Calculated properties

Calculations on a pair made of a substitutional F impurity at the O site and a substitutional N impurity at the O site (FO–NO) in monoclinic ZrO2 (charge -1, spin 1/2, on the O site with 4 Zr at a mean 2.21 Å and the O site with 3 Zr at a mean 2.09 Å, about C1 symmetry, nucleus: F with 3 Zr at 2.18 to 2.31 Å, part of the defect, 2.18 Å from the atom with the most spin) with DD-PBE0 on HSE06 geometries yield a ¹⁹F isotropic hfc constant of 9.57 MHz, an anisotropic ¹⁹F hyperfine constant b (A∥ = a + 2b) of 7.13 MHz and an atomic spin population (Voronoi partitioning) of 0.011 electrons.